Crystal  Symmetry  Case  Method  Remark  Static εr  measured
Ca3NF3  P21/m  -  PBEsol  -  11.6  -
InGaO3  Pcca  -  r2SCAN+D3(BJ)-ATM  -  23.9  -
Mg6SSe2Te3  Pm  +1.2% biaxial strain in the (100) plane  r2SCAN  -  7.3  -
MgCdGe2P4  I-4  -  PBEsol  -  13.3  -
Y2ZrO5  Cmc2_1  in the unit cell of Bi2ZrO5  r2SCAN  -  12.4  -
InTaO4  C2/m  -  PBEsol  -  14.9  -
Ga4TeS3Se2  Cm  -  PBEsol  -  8.9  -
CsNaCdTe2  I-4m2  -  PBEsol  doubtful  12.2  -
Ag2TlBiCl6  R3  +2% (0001) biaxial strain  PBEsol  -  14.6  -
GaAl6P7  R3m  -  PBEsol  -  10.8  -
Sr2CN2F2  P-3m1  -  PBEsol  -  7.2  -
Cs4RbCuO2Te  P4/mmm  -  r2SCAN  doubtful  9.7  -
Cs3H2F  Immm  +1.5% biaxial strain in the (001) plane  r2SCAN  -  10.0  -
NaGaO2  R-3m  +3% (0001) biaxial strain  PBEsol  -  12.9  -
NaIrTe2  P63/mmc  -  r2SCAN  doubtful  18.6  -
Ba2HfS4  I4/mmm  -0.75% (001) biaxial strain  PBEsol  doubtful  37.7  -
In2ZrF6  C2/m  under uniaxial strain of +2% in the [100] direction, other dimensions fixed  PBEsol  -  23.8  -
pseudowollastonite-type SrSiO3  -  +1.2% (001) biaxial strain  r2SCAN  -  7.3  unstrained SrSiO3 (C2/c): static permittivity 7 (approximate value)
Sc2AlF9  P-3m1  -  PBEsol  -  6.9  -
BaGeO3  P2_12_12_1  -  PBEsol  -  11.8  -
α-V2O5  -  +0.5% (001) biaxial strain  r2SCAN  -  17.7  unstrained V2O5 (Pmmn): static permittivity 13.8
Ba5SrTe2Se4  C2/m  -  PBEsol  -  13.4  -
PbB2SnO6  R-3  -  PBEsol  -  15.0  -
SrBaAsCl  R3m  -  PBEsol  doubtful  15.9  -
Fr2Li3I4Br  C2/m  -  r2SCAN  -  10.1  -
KNa3Cu2As2  Pm  -  PBEsol  doubtful  16.4  -
Ba3Zr2PbO9  P-3m1  -  PBEsol  -  55.3  -
Li2Mg2TlGaO6  C2  -  PBEsol  -  20.9  -
SrLa2Se2F4  I4/mmm  -  PBEsol  doubtful  14.8  -
CaMgO2  Pmmn  +0.8% (001) biaxial strain  r2SCAN  -  63.3  -
Al3PAs2  Imm2  -  PBEsol  -  11.2  -
BeInAlTeSe3  P1  pressurized to 3 GPa  r2SCAN  -  9.5  -